Calculations on an ordered monolayer of the carboxylic acid C9H18O2 (R-COOH → RCOO* + ½ H2, R = octyl) on bare WC(0001), ending in W (coverage 5.47 molecules nm⁻², 2 per surface cell) with BEEF-vdW on rev-vdW-DF2 geometries (remark: not checked against measurements) yield a ΔE_rxn per molecule (vs uncoated surface + gas, negative if favourable) of -2.00 eV and a substrate work function before coating of 5.09 eV.

Calculations on an ordered monolayer of the phosphonic acid C11H23O3P (R-PO(OH)2 → RPO3H* + H*, R = undec-10-enyl, H* on a surface anion) on clean GaN(10-10) surface (coverage 2.43 molecules nm⁻², 2 per surface cell) with rev-vdW-DF2 (remark: not checked against measurements; protons moved, so the layer isn't quite the equation's product) yield a ΔE_rxn per molecule (vs uncoated surface + gas, negative if favourable) of -5.81 eV and a monolayer formation energy per unit area from the uncoated surface and the gas (negative if favourable) of -14.1 eV/nm².

Calculations on an ordered monolayer of the phosphonic acid C11H23O3P (R-PO(OH)2 → RPO3H* + ½ H2, R = undec-10-enyl) on clean gold (111) surface (coverage 3.43 molecules nm⁻², 1 per surface cell) with r2SCAN+rVV10 on rev-vdW-DF2 geometries (remark: not checked against measurements; without the herringbone reconstruction) yield a ΔE_rxn per molecule (vs uncoated surface + gas, negative if favourable) of -1.37 eV and a substrate work function before coating of 5.26 eV.

Calculations on an ordered monolayer of the thiol C6HF5S (R-SH → RS* + ½ H2, R = pentafluorophenyl) on bare Ir(111) (3.93 molecules per nm², 2 per cell) with BEEF-vdW on rev-vdW-DF2 geometries (remark: not checked against measurements; a thicker slab probably binds a little more strongly) yield a ΔE_rxn per molecule (vs uncoated surface + gas, negative if favourable) of -1.29 eV.